Simulation summary

According to DFT-r2SCAN, the La-Pt-Au-In compound LaPtAuIn2 (P4/nmm) has a position of the reflectivity dip of 410 nm and a reflectivity at the bottom of the spectral dip of 38 %. According to DFT-r2SCAN, the Sr-Au-Ga-Sn compound Sr2AuGa3Sn4 (P-4m2) has a position of the reflectivity dip of 480 nm and a reflectivity at the bottom of the spectral dip of 59 %. At the DFT-r2SCAN level, the La-Ir-Pt-Au compound La6Ir2PtAu3 (C2/m) shows a position of the reflectivity dip of 490 nm and a reflectivity at the bottom of the spectral dip of 27 %. At the DFT-r2SCAN level, the Y-Cu-Au compound Y2Cu3Au (Fmmm) shows a position of the reflectivity dip of 470 nm and a reflectivity at the bottom of the spectral dip of 39 %. At the DFT-r2SCAN level, the Hf-Zr-Ir compound HfZrIr (Pnma) shows a position of the reflectivity dip of 430 nm and a reflectivity at the bottom of the spectral dip of 42 %. At the DFT-r2SCAN level, ScVP (P4/nmm) shows a position of the reflectivity dip of 480 nm and a reflectivity at the bottom of the spectral dip of 43 %. At the DFT-r2SCAN level, the Mg-Nb-Rh compound MgNb2Rh2 (P4/mbm) shows a position of the reflectivity dip of 410 nm and a reflectivity at the bottom of the spectral dip of 50 %. At the DFT-r2SCAN level, the Ti-Mn-Ir compound Ti4MnIr5 (P4/mmm) shows a position of the reflectivity dip of 730 nm and a reflectivity at the bottom of the spectral dip of 48 %. At the DFT-r2SCAN level, Sc3Zn (Immm) shows a position of the reflectivity dip of 410 nm and a reflectivity at the bottom of the spectral dip of 46 %. At the DFT-r2SCAN level, the rhodium indium sulfide Rh3In2S2 (R-3m) shows a position of the reflectivity dip of 400 nm and a reflectivity at the bottom of the spectral dip of 37 %. At the DFT-r2SCAN level, the La-Zr-Ir compound LaZrIr (P4/nmm) shows a position of the reflectivity dip of 520 nm and a reflectivity at the bottom of the spectral dip of 42 %. At the DFT-r2SCAN level, the Sc-Ni-Al compound Sc6Ni5Al (Cmmm) shows a position of the reflectivity dip of 610 nm and a reflectivity at the bottom of the spectral dip of 36 %. At the DFT-r2SCAN level, the Ba-Zn-Al compound Ba3Zn4Al2 (C2/m) shows a position of the reflectivity dip of 490 nm and a reflectivity at the bottom of the spectral dip of 44 %. According to DFT-r2SCAN, Ti6Sn2S (P-62m) has a position of the reflectivity dip of 520 nm and a reflectivity at the bottom of the spectral dip of 48 %. According to r²SCAN+rVV10, the Ca-Rh compound Ca2Rh (I4/mmm) has a position of the reflectivity dip of 520 nm and a reflectivity at the bottom of the spectral dip of 51 %. At the DFT-r2SCAN level, the Ca-Cu-Ag compound Ca2CuAg (P4/mmm) shows a position of the reflectivity dip of 420 nm and a reflectivity at the bottom of the spectral dip of 40 %. According to DFT-r2SCAN, the magnesium platinum gallium silicide Mg3PtGa3Si2 (P-62m) has a position of the reflectivity dip of 500 nm and a reflectivity at the bottom of the spectral dip of 55 %. At the r²SCAN+rVV10 level, the cesium osmium phosphide Cs2OsP2 (Ibam) shows a position of the reflectivity dip of 700 nm and a reflectivity at the bottom of the spectral dip of 19 %. At the DFT-r2SCAN level, Y6NSe3S2 (C2/m) shows a position of the reflectivity dip of 410 nm and a reflectivity at the bottom of the spectral dip of 14 %. According to DFT-r2SCAN, AcMg2Au (Cmcm) has a position of the reflectivity dip of 690 nm and a reflectivity at the bottom of the spectral dip of 60 %. At the r²SCAN+rVV10 level, Ba3Pd2Sb3 (Cmcm) shows a position of the reflectivity dip of 690 nm and a reflectivity at the bottom of the spectral dip of 29 %. According to DFT-r2SCAN, the Sr-Ag-Ga compound Sr2AgGa3 (Fmmm) has a position of the reflectivity dip of 430 nm and a reflectivity at the bottom of the spectral dip of 28 %. At the DFT-r2SCAN level, the La-Cu-Zn compound La3CuZn2 (Cmmm) shows a position of the reflectivity dip of 650 nm and a reflectivity at the bottom of the spectral dip of 57 %. At the DFT-r2SCAN level, ScHfFeCo (P4mm) shows a position of the reflectivity dip of 440 nm and a reflectivity at the bottom of the spectral dip of 46 %. According to DFT-r2SCAN, the Mn-V-Ga compound Mn2VGa (P4/mmm) has a position of the reflectivity dip of 550 nm and a reflectivity at the bottom of the spectral dip of 48 %. According to DFT-r2SCAN, the magnesium hafnium tin carbide MgHf4SnC2 (P-6m2) has a position of the reflectivity dip of 750 nm and a reflectivity at the bottom of the spectral dip of 50 %. At the DFT-r2SCAN level, the scandium hafnium gold nitride Sc2HfAuN (P4/mmm) shows a position of the reflectivity dip of 670 nm and a reflectivity at the bottom of the spectral dip of 38 %. At the DFT-r2SCAN level, the Ni-Ga-Al compound NiGaAl (Pnma) shows a position of the reflectivity dip of 450 nm and a reflectivity at the bottom of the spectral dip of 41 %. According to DFT-r2SCAN, the Au-Zn-Ga compound AuZn6Ga2 (Immm) has a position of the reflectivity dip of 520 nm and a reflectivity at the bottom of the spectral dip of 65 %. At the DFT-r2SCAN level, TiCu3Au4 (Pmma) shows a position of the reflectivity dip of 690 nm and a reflectivity at the bottom of the spectral dip of 57 %. At the DFT-r2SCAN level, the strontium iridium silicide SrIrSi3 (I4mm) shows a position of the reflectivity dip of 460 nm and a reflectivity at the bottom of the spectral dip of 43 %. At the r²SCAN+rVV10 level, BiTl3Po (P2_1/m) shows a position of the reflectivity dip of 560 nm and a reflectivity at the bottom of the spectral dip of 56 %.